At the r2SCAN+rVV10 level, the band of the antisymmetric Mo-Cl stretch of Cl bonded to Mo (one mode per cell) at the reacting site after the step O-MoCl4* + N2H4 → O-MoCl3(NHNH2)* + HCl (earlier: MoCl5 binds at O-H and loses Cl as HCl) on α-cristobalite SiO2(101) surface with 4.9 single silanol groups per nm² (in-plane cell area of 1.6 nm²) (remark: not checked against measurements; the product may have lower forms) shows an infrared intensity (per cell, field normal to the surface) of 0.0 km/mol.